Computed values

* B1 Br1 Cd1 F4 (No. 12): r²SCAN+rVV10 energy offset between the first and second valence bands 0.00 eV
* potassium orthostannate (No. 2): r2SCAN meta-GGA energy offset between the first and second valence bands 0.00 eV
* I1 K1 O3 U1 (No. 11): r2SCAN meta-GGA energy offset between the first and second valence bands 0.00 eV
* BaNd2O4 (Pnma): r2SCAN meta-GGA energy offset between the first and second valence bands 0.00 eV
* KSmSiSe4 (P21): r²SCAN+rVV10 energy offset between the first and second valence bands 0.03 eV
* AgAsF6 (Fm-3m): r2SCAN meta-GGA energy offset between the first and second valence bands 0.00 eV
* C₁₂H₉AuCl₃N₃ (No. 2): r²SCAN+rVV10 energy offset between the first and second valence bands 0.01 eV
* B1 K1 O8 P2 Zn1 (No. 15): r2SCAN meta-GGA energy offset between the first and second valence bands 0.00 eV
* Al1 Ga1 In1 Sb3 (No. 44): r²SCAN+rVV10 energy offset between the first and second valence bands 0.00 eV
* C₁₁H₁₂O₂S₂ (No. 4): r²SCAN+rVV10 energy offset between the first and second valence bands 0.00 eV
* Ba1 Cu1 La1 Se3 (No. 62): r²SCAN+rVV10 energy offset between the first and second valence bands 0.00 eV
* In2 Mg1 S2 Se2 (No. 166): r²SCAN+rVV10 energy offset between the first and second valence bands 0.00 eV
* silver(III) fluoride (No. 178): r2SCAN meta-GGA energy offset between the first and second valence bands 0.22 eV
* C₄H₈Br₂CdO₄Pb₂ (No. 2): r²SCAN+rVV10 energy offset between the first and second valence bands 0.01 eV
* triclinic Na₄P₄O₁₂·4H₂O: r2SCAN meta-GGA energy offset between the first and second valence bands 0.01 eV
* C10H8Br2CdI2N2 (P21/c): r²SCAN+rVV10 energy offset between the first and second valence bands 0.00 eV
* B1 K1 N2 Na2 (No. 139): r2SCAN meta-GGA energy offset between the first and second valence bands 0.00 eV
* Br6 In2 Sn1 (No. 146): r²SCAN+rVV10 energy offset between the first and second valence bands 0.45 eV
* Tl2In2TeSe3 (Fmm2): r²SCAN+rVV10 energy offset between the first and second valence bands 0.86 eV
* Cl4 Cs1 Li1 Zn1 (No. 11): r²SCAN+rVV10 energy offset between the first and second valence bands 0.45 eV
* B2 Ca1 O6 Ti1 (No. 148): r2SCAN meta-GGA energy offset between the first and second valence bands 0.29 eV
* Y2Ag3ScTe6 (C2/m): r²SCAN+rVV10 energy offset between the first and second valence bands 0.00 eV
* Li3 Pm2 Te6 Y1 (No. 12): r²SCAN+rVV10 energy offset between the first and second valence bands 0.02 eV
* Lu2Ge2O7 (P-1): r2SCAN meta-GGA energy offset between the first and second valence bands 0.04 eV
* paratellurite (tellurium(IV) oxide): r2SCAN meta-GGA energy offset between the first and second valence bands 0.04 eV
* Ag1 Cl8 K4 Na3 (No. 166): r²SCAN+rVV10 energy offset between the first and second valence bands 0.00 eV
* Cd2 O8 U1 W1 (No. 65): r2SCAN meta-GGA energy offset between the first and second valence bands 0.13 eV
* Li12 N6 U1 (No. 148): r2SCAN meta-GGA energy offset between the first and second valence bands 0.01 eV
* As1 Sc1 Te1 (No. 62): r2SCAN meta-GGA energy offset between the first and second valence bands 0.00 eV
* Al1 H6 Li1 Rb2 (No. 164): r2SCAN meta-GGA energy offset between the first and second valence bands 0.26 eV
* C₁₄H₁₁BrN₂O₄ (No. 2): r²SCAN+rVV10 energy offset between the first and second valence bands 0.00 eV
* Cs3 Er1 S6 Y2 (No. 12): r²SCAN+rVV10 energy offset between the first and second valence bands 0.00 eV